First-principles data

Q: What does optB88-vdW//rev-vdW-DF2 give for atomic I adsorbed on Si-terminated C54-TiSi2(111) precovered with 17.6 Ti per nm² (1.36 nm² cell) (remark: the same calculation in rev-vdW-DF2 missed its lab check on clean surfaces; the program warned about an electronic state)?
A: The adsorption energy (negative if bound) is -4.12 eV and the change in adsorption energy from the clean surface (positive if weaker) is -1.68 eV.

Q: What does optB88-vdW//rev-vdW-DF2 give for the reaction CF3C(O)CC(CF)O* → CC(O)CC(CF3)O* + F* on Al-terminated θ-CuAl2(001) (remark: not checked against measurements; the surface itself rearranges)?
A: The reaction energy (each species adsorbed separately) is -1.92 eV.

Q: What does transition-state theory on optB88-vdW//r2SCAN+rVV10 give for the reaction OH* + aniline → NHPh* + H2O on amorphous Al2O3 surface with an OH density of 7.2 nm⁻² (1.11 nm² cell, gas at 10 Pa) (remark: r2SCAN+rVV10 missed its lab check on sticking probabilities; one patch of a glass that a learned potential made; the slab has a lower form)?
A: The Arrhenius activation energy of the reaction from the adsorbed state (250 °C) is 1.48 eV, the log10 of the rate constant of the reaction from the adsorbed state in s⁻¹ (250 °C) is -1.7, the log10 of the reverse rate constant in s⁻¹ (250 °C) is 8.2 and the log10 of the reaction probability per collision (250 °C) is -6.3.

Task: estimate the r2SCAN+rVV10 result for Br/h-BN (one atom on a free-standing monolayer with a single N vacancy) (the relaxed defect's two sides differ, and one is called the upper, where it lands from below).
Answer: height above the sheet's mid-plane -2.37 Å, Bader charge of Br -0.63 e, magnetic moment in the PAW sphere of Br 0.00 μB, shortest distance from the guest Br to the sheet's B 2.00 Å, largest displacement of an atom of the sheet 1.06 Å and net spin moment 0.00 μB

Q: What does GGA-PBEsol give for antipolar Pbca-HfO2 with 6.25% of the host cations replaced by gadolinium and 1.56% of the oxygen sites left vacant to compensate (stress-free, one quasi-random Hf30Gd2O63 cell) (remark: not checked against measurements)?
A: The shortest edge of the pseudocubic cell is 5.027 Å, the middle edge of the pseudocubic cell is 5.072 Å and the longest edge of the pseudocubic cell is 5.236 Å.

Q: What does r2SCAN + spin-orbit coupling + Boltzmann transport with a constant mean free path give for ScPdGa [#62] (r2SCAN structure, axes b < a < c) (remark: the same calculation in r2SCAN missed its lab check; so anisotropic that a polycrystal's value can lie far from the mean)?
A: The apparent carrier density from the size of the mean Hall coefficient at 295 K is 6.60 ×10²² cm⁻³ and the Hall mobility at 295 K per nm of mean free path is 0.708 cm²/(V s).

Task: estimate the r2SCAN+rVV10 result for EtCOOH adsorbed on bare anatase TiO2(101) (coverage 0.86 per nm², intact).
Answer: adsorption energy (negative if bound) -1.46 eV

Task: estimate the ωB97X-D3(BJ) result for gaseous W(vinyl)F5 (name: pentafluoro(vinyl)tungsten).
Answer: largest F-W-F angle 169 degrees

Q: What does r2SCAN-D4//ωB97X-D3(BJ) give for the reaction RuCl2(CO)2(g) + e⁻ → RuCl(CO)2(g) + Cl⁻(g) (remark: not checked against measurements)?
A: The thermochemical threshold energy at 0 K is -0.59 eV.

Q: What does PBE0-D3(BJ)//ωB97X-D3(BJ) give for the gas-phase ion-pair formation e⁻ + SnMeCl2 → SnMeCl⁺ + Cl⁻ + e⁻ (remark: not checked against measurements)?
A: The thermochemical threshold energy at 0 K is 7.50 eV.

Q: What does GGA-PBEsol give for S_Al substitutional defect at the coincidence-site interface of Al3Sc(111) and TiN(111), the latter Ti-terminated (one solute atom per 0.87 nm², matched at 1:4 surface cells, rotated by 0°, TiN strained by -3.4% and -3.4%) (remark: not checked against measurements; an idealized interface, with no sites tried inside the TiN)?
A: The segregation energy from a substitutional site in bulk Al3Sc (negative if bound) (most stable site) is -0.80 eV.

Q: What does PBEsol ΔSCF on r2SCAN+rVV10 geometries give for a surface O atom (bonded to Hf, and to Hf of the adsorbate; accepting an H bond from O; level with the adsorbate-free surface's top heavy atom) beside the adsorbed product of the step O-H* + Hf(NEtMe)4 → O-Hf(NEtMe)3* + HNEtMe on hydroxylated (-111) face of monoclinic-phase HfO2 bearing 2.3 terminal and 2.3 bridging OH groups per square nanometer (coverage 0.76 per nm²) (remark: its lab check passed, but had no case like this; the product may have lower forms)?
A: The core-level O 1s binding energy (from the vacuum level of the adsorbate-free surface, calibrated to one measured line) is 535.09 eV and the core-level O 1s binding-energy shift (relative to the substrate's own line) is -0.26 eV.

Q: What does detailed balance with unit sticking on r2SCAN+rVV10//rev-vdW-DF2 give for cyclo[C(CHCH3)CHCHCHCH] adsorbed on Si-terminated CoSi2(111) (remark: the same calculation in rev-vdW-DF2 missed its lab check on binding energies)?
A: The log10 of the desorption rate constant in s⁻¹ (200 °C) is -2.5, the log10 of the desorption rate constant in s⁻¹ (300 °C) is 1.2 and the log10 of the desorption rate constant in s⁻¹ (400 °C) is 3.7.

Task: estimate the HSE06 hybrid DFT result for interstitial Ag in monoclinic ZrO2 [P21/c] (in the lowest form on its migration path) (remark: a rival form or path lies close; not checked against measurements).
Answer: lowest principal value of the elastic dipole (positive if it expands the crystal) (charge +1, Fermi level at the valence band top) 8.4 eV, middle principal value of the elastic dipole (positive if it expands the crystal) (charge +1, Fermi level at the valence band top) 15.2 eV and highest principal value of the elastic dipole (positive if it expands the crystal) (charge +1, Fermi level at the valence band top) 18.7 eV

Task: estimate the r2SCAN meta-GGA result for Si3Ge (P-4m2) with Bi on 12.5% of the Ge sites (1.5×10²¹ cm⁻³) (ordered alloy, periodic array of neutral dopants, at the undoped r2SCAN lattice, no spin-orbit coupling) (remark: the same calculation in HSE06 missed its lab check; the Fermi level is uncertain; the sampled k-points may miss some valleys).
Answer: Fermi level above the valence band edge 0.958 eV

Q: What does ωB97M-V//ωB97X-D3(BJ) give for dissociative ionization of gaseous AlCl2(AsH3) to AlCl2⁺ + AsH3 + 2e⁻ by electron impact (remark: not checked against measurements)?
A: The thermochemical threshold energy at 0 K is 8.09 eV.

Q: What does r2SCAN meta-GGA give for the Si-F pair (Si on Cu's site and F on Cu's site) in Cu [#225] (108-site supercell, 3.08 Å apart, on lattice sites 2.53 Å apart, sharing no host neighbours)?
A: The change in the relaxation volume on pairing is 0.1 Å³, the largest displacement of a host atom is 0.11 Å, the Bader charge of Si is 0.11 e, the shortest Si-Cu distance is 2.48 Å, the displacement of Si off the lattice site is 0.05 Å and the Bader charge of F is -0.75 e.

Q: What does B3LYP-D4/C-PCM give for the third transition state in the aqueous oxidation of the Ge-H bond of GeF3-H by peracetic acid (3 further explicit waters, etchant at 1 mol/L, multistep oxidation; at this point: Ge-O forms, H-O forms, Ge-H breaks, O-O breaks and 2 H transfers)?
A: The Ge-H distance (bond to the leaving group) is 1.642 Å, the magnitude of the imaginary frequency is 879 cm-1, the Ge-O distance (forming bond) is 3.234 Å and the angle between the forming bond and the bond to the leaving group is 80 degrees.

Q: What does r2SCAN meta-GGA give for a Zn atom (bonded to 4 O; 2.36 Å from the defect) at an O vacancy holding one H (charge -1; as H on metal; the missing O was bonded to 2 In, 1 Ga and 1 Zn; nearest metals Ga at 2.1 Å, In at 2.1 Å, Zn at 2.4 Å, In at 2.5 Å and In at 3.6 Å) in amorphous indium gallium zinc oxide with an atomic ratio of In:Ga:Zn = 3:2:1 (remark: such values missed their lab check; a learned potential made the glass; metals trap two of the electrons, and in HSE06 such forms are almost never as stable as charge +1; includes a lasting rearrangement of the glass)?
A: The quadrupole coupling C_Q of ⁶⁷Zn is 18.3 MHz and the field-gradient asymmetry η is 0.69.

Task: estimate the r2SCAN meta-GGA result for polar orthorhombic (Pca21) Hf0.75Zr0.25O2 (stress-free, one quasi-random Hf24Zr8O64 cell, uniform polarization reversal through the tetragonal structure) (remark: not checked against measurements).
Answer: switching barrier 72.5 meV per formula unit and spontaneous polarization (half the charge switched along c) 52.1 μC/cm²

Task: estimate the B2GP-PLYP-D3(BJ)//ωB97X-D3(BJ) result for the polar dissociation of an isolated GeCl2(NH2)2 molecule to GeCl2(NH2)⁺ and NH2⁻ by electron impact (remark: not checked against measurements).
Answer: thermochemical threshold energy at 0 K 10.61 eV

Task: estimate the rev-vdW-DF2 result for O3 adsorbed on the bare (111) facet of Rh (coverage 1.01 per nm², intact) (remark: at best metastable, as a reacted form is lower in r2SCAN+rVV10).
Answer: shortest bond from adsorbate O to surface Rh 1.97 Å

Task: estimate the ωB97M-V//ωB97X-D3(BJ) result for the gas-phase dissociative electron attachment e⁻ + AsH2 → AsH + H⁻ (remark: not checked against measurements).
Answer: thermochemical threshold energy at 0 K 2.17 eV

Q: What does GGA-PBEsol give for the band of the Si-H stretch of SiH bonded to three Si (2 modes per cell) at the reacting site before the step SiH3Cl(g) → SiH3* + Cl* (at two bonded surface atoms (bare Si and bare Si)) on otherwise H-passivated (110) surface of Si (1.3 nm² cell) (remark: not checked against measurements)?
A: The infrared intensity (per cell, field normal to the surface) is 14 km/mol.

Q: What does r2SCAN-D4//ωB97X-D3(BJ) give for the reactant complex of the gas-phase protolysis Pt(CH3)2(cod) + HCOOH → Pt(HCOO)(CH3)(cod) + CH4 (singlet; cod: 1,5-cyclooctadiene) (remark: not checked against measurements)?
A: The enthalpy at 298 K relative to the separated reactants is -37.1 kJ/mol.

Task: estimate the PBE0-D3(BJ)//ωB97X-D3(BJ) result for the gas-phase dissociation SiMe3(NCO) → SiMe3 + NCO (remark: not checked against measurements).
Answer: bond dissociation energy at 0 K 5.24 eV

Q: What does PBE0-D3(BJ) give for gaseous SeCl(OSiMe3)?
A: The Se-Cl distance (centre to ligand) is 2.165 Å, the Se-O distance (centre to ligand) is 1.762 Å, the intrinsic atomic orbital charge on the central Se is 0.54 e and the Bader charge on the central Se is 0.82 e.

Task: estimate the ωB97X-D3(BJ) result for the product complex of the gas-phase silylation MoF5 + SiH4 → Mo(SiH3)F4 + HF (doublet).
Answer: Mo-F distance (bond that the reaction breaks) 2.77 Å, Mo-F Mayer bond order (bond that the reaction breaks) 0.15, H-Si distance (bond that the reaction breaks) 4.82 Å, H-Si Mayer bond order (bond that the reaction breaks) 0.00, Mo-Si distance (bond that the reaction forms) 2.51 Å and Mo-Si Mayer bond order (bond that the reaction forms) 1.00

Task: estimate the r2SCAN+rVV10 result for one CO molecule in carbon-doped oxide (SiCOH) with two CH3 for every three Si (amorphous Si27C18O45H54 model) (at one cell's bottleneck, centred 1.38 Å from the nearest atom of the undisturbed glass, closest contact O to H 2.39 Å, at the transition state) (remark: the glass is a bond-switching model; one of the path's saddles is unconfirmed, so the barrier may be too low).
Answer: Bader charge of the molecule -0.01 e, bond length in the molecule 1.136 Å, largest displacement of an atom of the glass 1.44 Å and strain energy of the glass 0.29 eV

Q: What does ωB97M-V/C-PCM//B3LYP-D4 give for Ga-Sb bond breaking by OH⁻(aq) in GaSb modeled as a Ga(OH)2(H2O)-SbH2 cluster (3 further explicit waters, etchant at 1 mol/L, hydrolysis) (remark: this method missed its lab check; includes the metal's uptake of water; the metal may hold too few waters)?
A: The Gibbs energy of the reactant complex relative to the separated reactants (25 °C) is -69.5 kJ/mol, the Gibbs energy of the first transition state relative to the separated reactants (Ga-O forms and Ga-Sb breaks, 25 °C) is 2.2 kJ/mol, the Gibbs energy of the intermediate relative to the separated reactants (with the bond broken and no new group other than water on the metal, 25 °C) is -8.9 kJ/mol, the Gibbs energy of the second transition state relative to the separated reactants (H transfer, 25 °C) is 5.4 kJ/mol and the Gibbs energy of the product complex relative to the separated reactants (25 °C) is -49.9 kJ/mol.

Q: What does RPBE give for an O₂Si≡Si• centre near the SiO2/Si(001) interface, model 2 (0.9 Å into the amorphous SiO2 from interface 1, total charge 0, reaction: Si-H + H2O → Si-OH + H2) (remark: one path at one site in one model; the products have a lower arrangement; not checked against measurements)?
A: The reverse barrier is 1.23 eV and the reaction energy (final less initial state) is 0.34 eV.

Task: estimate the rev-vdW-DF2//r2SCAN+rVV10 result for the reaction [CH3S]* + MoCl5 → Cl* + [CH3S]MoCl4 at a full inhibitor layer of methanethiol (bound by MeSH → CH3S* + ½ H2; 6.2 per nm²) on bare TiN(100) surface (1.78 nm² cell) (remark: not checked against measurements; from a constrained structure, not a true saddle).
Answer: transition-state energy (relative to the separated reactants) -0.13 eV